| Crystal | Space group | Theory | B0 [GPa] |
|---|---|---|---|
| HfPtZn2 | Fm-3m | r²SCAN | 167 |
| monoclinic AlTeI | P21/c, no. 14 | r2SCAN+rVV10 | 17 |
| orthorhombic Zn3CuRh2 | Cmmm, no. 65 | r²SCAN | 172 |
| cubic Sn2Ca6O | Fm-3m, no. 225 | r²SCAN | 44 |
| tetragonal Al2Au2Tb | P4/nmm, no. 129 | r²SCAN | 114 |
| trigonal Sn4Pd7 | P3121, no. 152 | r²SCAN | 136 |
| monoclinic CoGa3N20O56 | C2, no. 5 | r2SCAN+rVV10 | 20 |
| HfTi2N4 | Pnma | r²SCAN | 211 |
| tetragonal Sr5O4 | I4/m, no. 87 | r²SCAN | 68 |
| cubic Ir7Zr | Fm-3m, no. 225 | r²SCAN | 330 |
| rhombohedral Mg5Se4S | R-3m, no. 166 | r2SCAN+rVV10 | 70 |
| tetragonal BiTbO2Cl2 | P4mm, no. 99 | r2SCAN+rVV10 | 85 |
| orthorhombic Mo2NbB4 | Immm, no. 71 | r²SCAN | 315 |
| Lu4Ti3O12 | P-1 | r²SCAN | 193 |
| hexagonal Nb5Si3B | P63/mcm, no. 193 | r²SCAN | 213 |
| monoclinic Pb2SiSe4 | P21/c, no. 14 | r2SCAN+rVV10 | 21 |